Crystal, System, Functional, Remark, Result
Ge-Ge bond cleavage by HF in the germanium cluster model GeF3-GeH3 in water, "associative pathway, 3 additional explicit waters, etchant concentration 1 mol/L", r2SCAN-D4/SMD//B3LYP-D4, "this method missed its lab check; in ωB97M-V/SMD it lies below a neighboring minimum, so is no barrier from that side", "Gibbs energy of the first transition state relative to the separated reactants (Ge-F forms and H transfer, 25 °C) 21.0 kJ/mol"
gaseous Mo(C4H6), name: (butadiene)molybdenum, binary-encounter-Bethe (BEB) theory on Hartree-Fock orbitals with an ωB97M-V threshold, not checked against measurements; Hartree-Fock's electronic state may differ from DFT's; a ground state's spin is unsure, total electron-impact ionization cross section at 8 eV 0.380 Å²; total electron-impact ionization cross section at 10 eV 1.50 Å²; total electron-impact ionization cross section at 12 eV 2.95 Å²; total electron-impact ionization cross section at 15 eV 5.21 Å²; total electron-impact ionization cross section at 20 eV 8.80 Å²; total electron-impact ionization cross section at 30 eV 13.4 Å²
Pca2₁ Hf0.5Zr0.5O2 with 6.25% Si on the cation sites, "(001) film, -2% biaxial strain, Hf15Zr15Si2O64 SQS cell, homogeneous polarization switching with polar and spacer layers interchanged", HSE06 on r2SCAN+rVV10 geometries, not checked against measurements, switching barrier 28.0 meV per formula unit
isolated neutral Li–Pb diatomic system, "pair energy minus the sum of the isolated-atom energies, lowest state found", scalar-relativistic ωB97M-V, not checked against measurements, interaction energy (0.125 Å apart) 10062.4 eV; interaction energy (0.15 Å apart) 7138.0 eV; interaction energy (0.2 Å apart) 3974.1 eV; interaction energy (0.25 Å apart) 2465.9 eV; interaction energy (0.3 Å apart) 1637.6 eV; interaction energy (0.35 Å apart) 1127.7 eV
Zn at the Cu(111)/TaN(0001) coincidence interface with N-terminated WC-type TaN, "A = 0.66 nm² per solute, coincidence lattice of 4:3 surface meshes, azimuthal rotation 30°, TaN strained by -0.6% and -0.6%", PBEsol, "the same calculation in r2SCAN missed its lab check; an idealized interface, with no sites tried inside the TaN; the fracture surfaces are metastable", Rice-Wang change in the work of separation per solute atom (negative if embrittling) (solute on the TaN fracture surface) 0.25 eV
interstitial Ru in amorphous La2O3, mean of per-cell minimum-energy sites, r2SCAN+rVV10 on r2SCAN geometries, not checked against measurements; a learned potential made the glass; charge or spin leaves the guest in some cells, transition level above valence band (0/-1) 3.12 eV
"HCHO adsorbed on clean Ge(100)-(2×2), primitive cell, buckled dimers", "adsorbed as the whole molecule, 0.78 per square nanometre", RPBE-D3//r2SCAN+rVV10, the same calculation in r2SCAN+rVV10 missed its lab check, adsorption energy (negative if bound) -0.76 eV
InF3(01-12), "ligand transfer F* + AlCl(CH3)2 → Cl* + AlF(CH3)2, which hands Cl to a top In atom (originally bonded to 6 F), lateral cell area of 1.17 nm²", HSE06-D3(BJ)//r2SCAN+rVV10, not checked against measurements, "adsorption energy before reaction (negative if bound) -2.15 eV; reaction energy (from the separated reactants to the separated products, in the surface's lowest form found) -0.59 eV"
"H/GaN(0001) (adsorbed H outside the reacting site, 1 In atom in the nearest like top-layer site not bonded to it)", "reaction CH3* + H* → CH4(g) (recombinative desorption) at two neighbouring top atoms (Ga-CH3 and Ga-H), three out of four top-layer atoms carry H, 1.05 nm² simulation cell", transition-state theory on RPBE//r2SCAN+rVV10, r2SCAN+rVV10 missed its lab check on barriers, log10 of the rate constant of crossing the barrier in s⁻¹ (700 °C) 0.9; log10 of the rate constant of crossing the barrier in s⁻¹ (900 °C) 3.0; log10 of the rate constant of crossing the barrier in s⁻¹ (1100 °C) 4.4
"HfO2 in the polar orthorhombic Pca2_1 structure with Al replacing 6.25% and Si replacing 3.12% of the cations, charge-balanced by vacancies on 1.56% of the O sites", "at zero stress, single quasirandom Hf29Al2SiO63 supercell without domain walls, tensor axes: 1 long axis, 3 along P (P = 0 in fluorite)", LDA, not checked against measurements, elastic constant C44 76 GPa; elastic constant C55 36 GPa; elastic constant C66 98 GPa
amorphous SiO2 surface with an OH density of 4.1 nm⁻², "reaction [C2H3O2]* + Mo(PhEt)2 → [C2H3O2]Mo(PhEt)* + PhEt (Mo(PhEt)2 = bis(ethylbenzene)molybdenum) at a full inhibitor layer of acetic acid (bound by AcOH + OH* → C2H3O2* + H2O; 3.4 per nm²), supercell area 1.45 nm², p_gas = 10 Pa", transition-state theory on r2SCAN+rVV10, "not checked against measurements; from a constrained structure, not a true saddle; one patch of a glass that a learned potential made; the slab has a lower form; with estimated vibrations", Arrhenius activation energy of the reaction from the adsorbed state (250 °C) 2.13 eV; log10 of the prefactor of the reaction from the adsorbed state in s⁻¹ (250 °C) 12.7; log10 of the rate constant of the reaction from the adsorbed state in s⁻¹ (250 °C) -7.8; log10 of the reverse rate constant in s⁻¹ (250 °C) 4.3; log10 of the reaction probability per collision (250 °C) -20.6
the reaction RhCl(PF3)2* + H* → Rh(PF3)2* + HCl* on Rh(111) precovered with 12.7 H per nm², 1.57 nm² cell, RPBE//rev-vdW-DF2, the clean surface's cell may differ in width; the clean surface's value is doubtful, "energy of the transition state less that on the clean surface, both relative to the gas 0.22 eV"
gaseous MoO(acac)⁺, "triplet, cation of: (acetylacetonato)oxomolybdenum", ωB97X-D3(BJ), -, shortest Mo-O distance (center to ligand) 1.634 Å; longest Mo-O distance (center to ligand) 1.965 Å; smallest O-Mo-O angle 89 degrees; largest O-Mo-O angle 130 degrees
SiO2 on Si(001) (model 3), Si atom (bonded to 4 Si at 2.39 to 2.55 Å; 0.8 Å from the defect's centre; 4.2 Å into the Si from the interface) at a Si vacancy (charge -1; spin moment 1 μB; 4.8 Å into the Si from the interface) in a stack, PBEsol ΔSCF on HSE06 geometries, atoms' shifts narrowly missed their lab check; one small model of the interface; atoms move off their sites; the frozen core made Si's shifts 12% too large in test molecules, initial-state part of the Si 2p shift (relative to the mean line inside the Si without the defect) 0.31 eV; final-state (screening) part of the Si 2p shift (relative to the mean line inside the Si without the defect) -0.22 eV
gas-phase reaction Si(NMe2)(OMe)3 → Si(OMe)3 + NMe2, -, a collision-limit estimate on PBE0-D3(BJ), not checked against measurements, log10 of an upper bound on the high-pressure rate constant in s⁻¹ (200 °C) -24.8; log10 of an upper bound on the high-pressure rate constant in s⁻¹ (300 °C) -17.0; log10 of an upper bound on the high-pressure rate constant in s⁻¹ (400 °C) -11.6
amorphous TiO2 surface with an OH density of 4.1 nm⁻², "reaction O-H* + TiCl4 → O-TiCl3* + HCl at a full inhibitor layer of butanethiol (bound by BuSH + OH* → C4H9S* + H2O; 2.7 per nm²), less one molecule per cell,, lateral cell area: 1.46 nm²", r2SCAN+rVV10, an unconfirmed saddle; one patch of a glass that a learned potential made, Bader charge of the reacting H atom at the transition state 0.45 e; Bader charge of the reacting Ti atom at the transition state 2.08 e; Bader charge of the reacting Cl atom at the transition state -0.49 e